DFT results

Within r2SCAN, a Si dangling bond bonded to two Si atoms and one Ge atom near the interface of a HfO2/SiO2 gate stack on strained Si0.75Ge0.25(001), Si0.75Ge0.25 at the in-plane lattice constant of Si (0.4 Å into the Si0.75Ge0.25 from interface 1, the upper (001) face of Si0.75Ge0.25 against SiO2, total charge 0, reaction: Si-H + H2O → Si-OH + H2) (remark: one path at one site in one model; the products have a lower arrangement; not checked against measurements) is found to have a reaction energy (final less initial state) of 1.48 eV.
a regular Si-O bond near the interface of orthorhombic Hf0.5Zr0.5O2(100) on amorphous SiO2 (0.6 Å into the amorphous SiO2 from interface 1, total charge 0, reaction: among the atoms of Si-O + NH3, a step that breaks Hf-O, Hf-O and N-H and forms Hf-O and O-H) was studied in HISS (remark: one path at one site in one model; not checked against measurements), where its reaction energy (final less initial state) equals 2.52 eV.
Within LC-ωPBE, a Ga dangling bond (backed by three N) near the interface of SiO2 on the polar faces of Al0.25Ga0.75N (0.6 Å into the Al0.25Ga0.75N from interface 1, the metal face, (0001), of Al0.25Ga0.75N against SiO2, total charge 0, reaction: among the atoms of Ga• + HF, a step that breaks F-H and forms Al-F and O-H) (remark: one path at one site in one model; an end point may not be fully relaxed; the start is hardly a minimum; the path dips below its end; not checked against measurements) is found to have a reaction energy (final less initial state) of -1.15 eV.
a regular Hf-O bond near the interface of HfO2 on Ge(001) (1.8 Å into the amorphous HfO2 from interface 1, the upper (001) face of Ge against HfO2, total charge 0, reaction: Hf-O + H2 → Hf-H + H-O) was studied in HSE06 (remark: one path at one site in one model; an end point may not be fully relaxed; not checked against measurements), where its reaction energy (final less initial state) equals 0.98 eV.